{"compound": "V_O defect in the interface region of a-SiO₂ on a-InGaZnO₄, interface model 2", "system": "a-InGaZnO₄ side, 5.2 Å from interface 1, local coordination 1 Ga + 1 In + 2 Zn", "method": "TASK", "remark": "one site in one model; the glass itself may hold the carrier; a nearby site is lower; a lower state of another sort isn't counted; not converged with the cell's size; a lower structure may be missing; the same calculation in HSE06 missed its lab check", "+2/0 CTL referenced to the VBM of amorphous InGaZnO₄ [eV]": 1.75}
{"compound": "near-interface N_O in an a-Al₂O₃/a-InGaZnO₄ stack", "system": "a-InGaZnO₄ side of interface 1, d = 6.5 Å", "method": "HISS", "remark": "one site in one model; the glass itself may hold the carrier; includes a wider rearrangement of the stack; the same calculation in HSE06 missed its lab check", "+2/-1 CTL referenced to the VBM of amorphous InGaZnO₄ [eV]": 2.94}